Calculated properties

According to r2SCAN meta-GGA, a thin (010)-oriented layer of Mn2Ir (around 7 angstroms thick, outermost iridium swapped out for cobalt) (remark: doubtful) has a work function of 3.95 eV.
According to r²SCAN+D4, the (010) surface of La6P5S in No. 12 (18.9-Å-thick slab) has a work function of 2.86 eV.
At the HSE06 hybrid DFT level, a (001) film of Pd4Au3 (about 10 Å thick ({110} on the underlying cubic axes), with Ni for the outermost Pd) shows a work function of 4.02 eV.
At the r2SCAN meta-GGA level, the Sn(Ga) defect in a sheet of Ni3GaTe2 (dopant: Sn, 11.1%) shows a work function of 4.34 eV.
According to vdW-DF3-opt2, the (11-20) surface of InGa4Bi in P6/mmm (4.7 Å film) has a work function of 4.49 eV.
At the MVS level, the (001) surface of TiW2 in No. 139 (9.5-Å-thick slab) shows a work function of 3.97 eV.
At the r²SCAN+rVV10 level, a sheet of SnSi4C3Ge2 in Imm2 (1 layer) (remark: doubtful) shows a work function of 5.08 eV.
At the DFT (PBEsol) level, the (10-11) surface of Mn3Ge in P63/mmc (9.0 Å film) (remark: doubtful) shows a work function of 3.90 eV.
According to BLYP, a thin (110)-oriented layer of NbRhAl2 (thickness ≈ 8 Å, indices referred to the ordered cell) has a work function of 3.74 eV.
At the HSE06 hybrid DFT level, the (11-20) surface of ZrNb2WN4 in No. 156 (7.4-Å-thick slab) shows a work function of 3.89 eV.
At the rVV10 level, a 2D form of CoPt3Se8 in No. 166 (1L) shows a work function of 5.66 eV.
According to DFT (PBEsol), the (110) surface of Fe3Ni8 in No. 12 (9.5-Å-thick slab) has a work function of 4.58 eV.
According to r2SCAN meta-GGA, the (001) surface of TaPt3Ni in No. 15 (4.4-Å-thick slab) has a work function of 5.17 eV.
At the HISS level, the (110) surface of Ti2Pt2InBi in No. 122 (6.6-Å-thick slab) shows a work function of 4.26 eV.
At the HSE06 hybrid DFT level, a thin (110)-oriented layer of WRh8 (~11 Å thick ({100} of the parent cubic lattice), outermost Rh replaced by Pt) shows a work function of 5.20 eV.
At the DFT (PBEsol) level, a thin (100)-oriented layer of Hf2Te (thickness ≈ 8 Å) shows a work function of 4.05 eV.
According to HSE06 hybrid DFT, the (110) surface of TiNb in P4/mmm (14.5 Å film) has a work function of 4.73 eV.
At the r2SCAN meta-GGA level, the (110) surface of Ti2FeIr in No. 123 (6.3-Å-thick slab) (remark: doubtful) shows a work function of 4.40 eV.
At the HISS+SOC level, the (100) surface of LaSc2Al2 in P4/mbm (12.8 Å film) shows a work function of 4.04 eV.
According to HSE06 hybrid DFT, the (110) surface of MoNi2Cu in No. 123 (7.3-Å-thick slab) has a work function of 4.36 eV.
According to vdW-DF3-opt1, the (11-20) surface of La2Cu2GeSn in No. 187 (8.8-Å-thick slab) has a work function of 3.71 eV.
At the DFT (PBEsol) level, the (001) surface of In2GaSb3 in No. 12 (16.8-Å-thick slab) shows a work function of 4.40 eV.
At the DFT (PBEsol) level, the (010) surface of Co3NiCu3 in No. 44 (8.7-Å-thick slab) shows a work function of 4.77 eV.
At the BEEF-vdW level, the (100) surface of La2NBi in No. 129 (11.9-Å-thick slab) shows a work function of 3.10 eV.
At the HISS level, the (11-20) surface of PtAu3 in P-6m2 (8.4 Å film) shows a work function of 4.90 eV.
According to r2SCAN meta-GGA, a thin (100)-oriented layer of RuIn3 (around 7 angstroms thick, outermost indium swapped out for cadmium) has a work function of 3.80 eV.
At the DFT-LDA level, the (001) surface of MnP-type nickel monosilicide (13.8-Å-thick slab) shows a work function of 4.70 eV. Experimentally, NiSi (Pnma) has a work function of 4.82 eV.
According to DFT-LDA, the (10-10) surface of Ti6Pb2O in No. 164 (10.3-Å-thick slab) has a work function of 4.25 eV.
At the DFT (PBEsol) level, the (11-20) surface of V2CSn MAX phase (4.6-Å-thick slab) shows a work function of 3.98 eV.
At the HSE06 hybrid DFT level, the (110) surface of VW2Si6 in I4/mmm (6.7 Å film) shows a work function of 4.28 eV.
According to HSE06 hybrid DFT, a thin (110)-oriented layer of Y5RuCu4 (around 7 angstroms thick, outermost copper swapped out for gold) has a work function of 3.51 eV.
According to r2SCAN meta-GGA, the (10-10) surface of PtCu2 in No. 164 (9.2-Å-thick slab) has a work function of 4.98 eV.